Simulation summary

1. As₂CdLa₂O₂Zn (P4̄m2, no. 115): GW (G0W0@r²SCAN) calculated largest energy gap near the Fermi level 1.760 eV, calculated energy separation between the highest filled and lowest empty states 1.760 eV
2. ScNbPd6 (P4/mmm), Au substituting for Pd (next to 4 Nb and 8 Pd), 1 in 24: MACE-MPA-0 (machine-learned potential) substitution energy 0.7 eV
3. W2Cr (I4/mmm), (001) surface, 13.7 Å film: DFT-r2SCAN specific surface energy 4.3 J/m2
4. Na4Ag2PSb (Amm2), Ge substituting for Sb, 1 in 4: DFT-r2SCAN net magnetic moment of the simulation cell (spin only) 1 μ_B, highest spin magnetic moment among all atomic sites 0.248 μ_B
5. Hf12Te3S (P1): optPBE-vdW electronic density of states near the Fermi level (within about 0.4 eV) 0.704 states/eV per atom, mixing enthalpy with respect to I4̄ Hf₃Te and I4̄ Hf₃S 18.94 meV atom⁻¹
6. Sc4Cu3Ag3 (Amm2): AM05 (remark: doubtful: it includes the strain energy of another functional's geometry) ΔE_f -0.2 eV/atom
7. CsRbSbTl(100) surface (Imm2, no. 44), 6.9-Å-thick slab: DFT-PBEsol ionization potential (IP) 2.2 eV
8. Au₂CTi₂(112̄0) surface (R3̄m, no. 166), 10.6-Å-thick slab: PET-OMAD-S (machine-learned potential) specific surface energy 2.0 J/m2